Simulation summary

When Zn3Si [P63/mmc] (on the lattice of Cu3Si) is calculated with r2SCAN, the density of states within about 0.2 eV of the Fermi energy is 0.303 states/eV per atom.
When Ta2VC [P63/mmc] (on the lattice of Ta2AlC) is calculated with rev-vdW-DF2, the density of states within about 0.2 eV of the Fermi energy is 1.111 states/eV per atom, the DOS spin polarization near E_F is 0.26 % and the largest on-site spin moment is 0.363 μB.
We ran LDA on Ti3Mo2Zn [Cmmm] and found that its density of states within about 0.2 eV of the Fermi energy is 0.917 states/eV per atom.
When ScTiP2 [R-3m] (at 15 GPa) is calculated with BEEF-vdW, the density of states within about 0.2 eV of the Fermi energy is 0.469 states/eV per atom and the average Fermi velocity is 4.680 10⁵ m/s.
We ran SCAN on ScTaAg [P4/nmm] and found that its density of states within about 0.2 eV of the Fermi energy is 0.728 states/eV per atom.
We ran HISS+SOC on Nb3AlC2N2 [P3m1] and found that its density of states within about 0.2 eV of the Fermi energy is 0.343 states/eV per atom.
When Cu3SbS2Te2 [Cmm2] (on the lattice of Cu3VS2Te2) is calculated with r2SCAN, the density of states within about 0.2 eV of the Fermi energy is 0.165 states/eV per atom.
We ran r2SCAN+rVV10 on Nb2RhNiCu2Al2 [P-4m2] and found that its density of states within about 0.2 eV of the Fermi energy is 0.387 states/eV per atom.
We ran r2SCAN on Ba2Au [Cmce] and found that its density of states within about 0.2 eV of the Fermi energy is 0.893 states/eV per atom.
We ran r2SCAN+rVV10 on NbZnI4 [C2/m] and found that its density of states within about 0.2 eV of the Fermi energy is 0.736 states/eV per atom.
We ran LDA on NbSnS2Se2 [P-3m1] (+1.2% biaxial strain in the (0001) plane) and found that its density of states within about 0.2 eV of the Fermi energy is 0.360 states/eV per atom, its energy difference ΔE with respect to the unstrained lattice is 2.915 meV per atom and its mean in-plane normal stress in the tension-positive convention is 1.897 GPa.
In experiments on MnCo2Sn (Fm-3m), the ordered moment is 3.6 μB (L2_1, for Mn). We ran r2SCAN on MnCo2Sn [Fm-3m] and found that its density of states within about 0.2 eV of the Fermi energy is 0.434 states/eV per atom, its average Fermi velocity is 4.862 10⁵ m/s, its DOS spin polarization near E_F is 17.66 % and its largest on-site spin moment is 3.465 μB.